Calculated properties

formula  symmetry  case  theory  V/N [A^3/atom]
ZrCo$_6$P$_4$  P$\bar{6}$m2  +2.4% biaxial strain in the (10-10) plane  DFT-PBEsol  11.5